gaseous SnH3(NH2) (name: amidotrihydridotin) was studied in G0W0@ωB97X-D3(BJ)//ωB97X-D3(BJ), where its EB of occupied level 1 (numbered from the HOMO, degenerate levels grouped) equals 9.8 eV.

defect complex V_O + 2 F near the heterointerface of a monoclinic HfO2(001) film on amorphous SiO2 (0.6 Å into the amorphous SiO2 from interface 1) was studied in TASK (remark: one site in one model; a metastable level in HSE06; involves a charge at which the stack's own anions bond to each other; the same calculation in HSE06 missed its lab check), where its trap energy above the monoclinic HfO2 valence band, +2/+1 transition equals 0.36 eV.

Within rev-vdW-DF2//r2SCAN+rVV10, restructured a-HfO2 with F after adsorption of 6.7 HF molecules per nm² (1.20 nm² cell) (remark: a rebuilt layer, which a real surface needn't reach; one patch of a glass that a learned potential made) is found to have a change in the vacuum level from the unmodified surface, with potentials aligned deep in the slab of -0.36 eV.

An O atom (bonded to 1 In and 2 Ga; 2.96 Å from the defect) at interstitial H (charge +1; as a hydroxyl; nearest metals Ga at 2.4 Å, In at 2.6 Å, Ga at 2.7 Å, In at 2.7 Å and Ga at 2.8 Å) in a-InGaO (In:Ga = 2:1) was studied in r2SCAN (remark: such values missed their lab check; a learned potential made the glass), where its nuclear quadrupole coupling constant C_Q of ¹⁷O equals 5.17 MHz and its electric-field-gradient (EFG) asymmetry η equals 0.49.